When Cr3Si-type SnMo₃ (+1.6% (110) biaxial strain) is calculated with HISS, the computed Eg is 0.00 eV.

When hexagonal GaAuZr (P6₃mc) is calculated with rSCAN, the D(E) averaged from about 0.2 eV below to about 0.2 eV above EF is 0.284 states/eV per atom and the ΔE (vs. F-43m phase) is -48.11 meV per atom.

When AuCd2AlSe4 (I-42m) is calculated with LDA, the formation energy is -0.49 eV/atom.

When rhombohedral BiNa₂AgBr₆ (R3) is calculated with PET-MAD-S 1.6 (machine-learned potential), the Hill shear modulus is 6.69 GPa, the Young's modulus (Voigt–Reuss–Hill average) is 18.29 GPa, the stiffness matrix element C11 is 31.54 GPa, the stiffness matrix element C12 is 18.35 GPa, the stiffness matrix element C13 is 18.92 GPa and the stiffness matrix element C33 is 30.62 GPa.